Calculated properties

* mercury zinc selenide HgZn$_3$Se$_4$ (space group Pmm2, no. 25): r2SCAN+rVV10 volume per atom 23.9 Å3/atom